{"formula": "ZnFe(CO3)2", "sg": "P-1", "xc": "r²SCAN+U", "elastic modulus c44 [GPa]": 44.5, "elastic modulus c55 [GPa]": 39.5, "elastic modulus c66 [GPa]": 49.0, "elastic modulus c14 [GPa]": -17.2, "elastic modulus c15 [GPa]": -3.3, "elastic modulus c16 [GPa]": -1.8}